Calculated properties

With r²SCAN, we obtain for Pb3Sn2Se2Te3 (Imm2) a reciprocal of the direction-averaged inverse hole effective mass of 0.080 m₀.